Calculated properties

Within r²SCAN, intermetallic LaSc$_2$Ni [P4/mmm] is found to have an average DOS within approximately ±0.4 eV of the Fermi level of 1.059 states/eV per atom. Within HSE, a (100) film of MnGe4Se5 (about 9 Å thick) is found to have an electron affinity of 3.15 eV. The (11$\bar{2}$0) face of sodium fluoride (NaF$_3$) [R$\bar{3}$m] (7.4 Å film) was studied in r²SCAN, where its surface energy σ equals 0.27 J/m2. Within r2SCAN+rVV10, the intermetallic V$_4$NiGa (100) surface [Cmmm] (9.8 Å film) is found to have an average DOS within approximately ±0.2 eV of the Fermi level of 0.973 states/eV per atom.